Task: estimate the OFR2 result for Ti3NbSi2 (Fmm2).
Answer: DOS within ~0.4 eV of E_F 0.595 states/eV per atom